Simulation summary

When Nb2VAu9 (space group P-3m1) is calculated with PBEsol (remark: doubtful: two programs disagree under PBEsol), the density of states within about 0.4 eV of the Fermi energy is 1.193 states/eV per atom. We ran r2SCAN+rVV10 on CoPdNi4 (space group P2/m) (remark: doubtful: the cells may be in different spin or electronic states, so their differences needn't come from the stated change) and found that its density of states within about 0.4 eV of the Fermi energy is 1.069 states/eV per atom, its electron spin polarization in an energy window around EF is -75.75 % and its largest atomic spin magnetic moment is 2.125 Bohr magnetons. We ran HISS on ordered Sr0.5Ca0.5PtGeSi2 (space group Amm2) and found that its density of states within about 0.4 eV of the Fermi energy is 0.236 states/eV per atom and its max. Γ phonon freq. (computed cell) is 430.2 cm⁻¹. We ran HSE06 on Li3MgZn6Al2 (space group R3m) and found that its density of states within about 0.4 eV of the Fermi energy is 0.215 states/eV per atom. When Sc2LiGa (space group I4/mmm) is calculated with vdW-DF2, the density of states within about 0.4 eV of the Fermi energy is 0.877 states/eV per atom. When La2Ag6AlGa3 (space group P-6m2) (on the lattice of Sr2Ag6AlGa3) is calculated with HSE06, the density of states within about 0.4 eV of the Fermi energy is 0.477 states/eV per atom. When RhAgTe4 (space group P2/m) is calculated with r2SCAN, the density of states within about 0.4 eV of the Fermi energy is 0.335 states/eV per atom. When ordered Zr0.5Ti0.5Ta5 (space group C2/m) is calculated with HSE06, the density of states within about 0.4 eV of the Fermi energy is 1.109 states/eV per atom and the mixing energy relative to TiTa5 and ZrTa5 in the Cmmm structure is 5.244 meV/atom. When LaYC4 (space group Cmmm) is calculated with PBEsol, the density of states within about 0.4 eV of the Fermi energy is 0.304 states/eV per atom, the max. Γ phonon freq. (computed cell) is 1673 cm⁻¹ and the mixing energy relative to YC2 and LaC2 in the I4/mmm structure is 46.51 meV/atom. When Pt8B3C (space group P4/mmm) is calculated with OFR2, the density of states within about 0.4 eV of the Fermi energy is 0.330 states/eV per atom. We ran PBEsol on HfV3Pt4 (space group I4mm) and found that its density of states within about 0.4 eV of the Fermi energy is 0.849 states/eV per atom and its max. Γ phonon freq. (computed cell) is 263.0 cm⁻¹. We ran r2SCAN on GaAl2NAs2 (space group Cm) and found that its density of states within about 0.4 eV of the Fermi energy is 0.081 states/eV per atom. We ran optB88-vdW on Nb4Ni4SiGe3 (space group I4mm) and found that its density of states within about 0.4 eV of the Fermi energy is 0.723 states/eV per atom. We ran LDA on ordered WTiS3.5Se0.5 (space group P3m1) ((0001)-plane biaxial strain: +3%) and found that its density of states within about 0.4 eV of the Fermi energy is 0.330 states/eV per atom. When A15 trichromium silicide is calculated with PBEsol, the density of states within about 0.4 eV of the Fermi energy is 0.686 states/eV per atom and the max. Γ phonon freq. (computed cell) is 425.8 cm⁻¹. When Ba2Ga2AlSi (space group P-4m2) is calculated with HISS, the density of states within about 0.4 eV of the Fermi energy is 0.256 states/eV per atom and the max. Γ phonon freq. (computed cell) is 273.4 cm⁻¹. We ran TM on TiNb2Au9 (space group P-3m1) (remark: doubtful: a missing or small moment may come from starting with too little spin, or none) and found that its density of states within about 0.4 eV of the Fermi energy is 1.693 states/eV per atom and its largest atomic spin magnetic moment is 0.002 Bohr magnetons. We ran r2SCAN on BaRu2P2 (space group Fmmm) and found that its density of states within about 0.4 eV of the Fermi energy is 0.324 states/eV per atom. We ran PBEsol on Ga4AlP2N2Sb (space group Imm2) and found that its density of states within about 0.4 eV of the Fermi energy is 0.091 states/eV per atom and its max. Γ phonon freq. (computed cell) is 644.5 cm⁻¹. We ran LDA on Ti10PbSi (space group C2/m) and found that its density of states within about 0.4 eV of the Fermi energy is 1.327 states/eV per atom. When La4Cu2AuGe (space group Pmm2) is calculated with PBEsol, the density of states within about 0.4 eV of the Fermi energy is 1.063 states/eV per atom, the max. Γ phonon freq. (computed cell) is 169.1 cm⁻¹ and the mixing energy relative to La4Au3Ge and La4Cu3Ge in the Pmm2 structure is 2.125 meV/atom. We ran r2SCAN+D4 on famatinite Cu3SbS4 and found that its density of states within about 0.4 eV of the Fermi energy is 0.222 states/eV per atom. When Pd5Sn7 (space group I4mm) (uniaxial ε_[100] = -4.5%, ε⊥ = 0) is calculated with r2SCAN, the density of states within about 0.4 eV of the Fermi energy is 0.327 states/eV per atom, the energy relative to the unstrained structure is 22.34 meV/atom and the uniaxial stress (tension positive) is -8.008 GPa. When ordered ScP0.8As0.2 (space group Immm) is calculated with MS0, the density of states within about 0.4 eV of the Fermi energy is 0.101 states/eV per atom. We ran rVV10 on WTlOBr4 (space group C2/m) and found that its density of states within about 0.4 eV of the Fermi energy is 0.594 states/eV per atom. When MnPdNi2 (space group C2/m) is calculated with PBEsol, the density of states within about 0.4 eV of the Fermi energy is 1.107 states/eV per atom, the electron spin polarization in an energy window around EF is 8.65 %, the max. Γ phonon freq. (computed cell) is 281.1 cm⁻¹ and the largest atomic spin magnetic moment is 3.385 Bohr magnetons. We ran PBEsol on Fe4GaZn (space group P-1) and found that its density of states within about 0.4 eV of the Fermi energy is 0.517 states/eV per atom, its electron spin polarization in an energy window around EF is 4.96 %, its max. Γ phonon freq. (computed cell) is 300.3 cm⁻¹ and its largest atomic spin magnetic moment is 2.265 Bohr magnetons. We ran LDA on Zr3PdAu5Al3 (space group Imm2) and found that its density of states within about 0.4 eV of the Fermi energy is 0.317 states/eV per atom. When Pt5Se6Te4 (space group P3m1) (at 2 GPa) is calculated with rVV10, the density of states within about 0.4 eV of the Fermi energy is 0.357 states/eV per atom. We ran PBEsol on V3Zn6Al2Ga (space group C2/m) (-1.5% biaxial strain in the (001) plane) and found that its density of states within about 0.4 eV of the Fermi energy is 0.389 states/eV per atom, its energy relative to the unstrained structure is 5.847 meV/atom and its mean biaxial stress (tension positive) is -4.826 GPa. We ran LAK on Ga2SbSe4 (space group I4/m) and found that its density of states within about 0.4 eV of the Fermi energy is 0.377 states/eV per atom. We ran HSE06 on TaIrPtZn (space group I-4m2) and found that its density of states within about 0.4 eV of the Fermi energy is 0.131 states/eV per atom.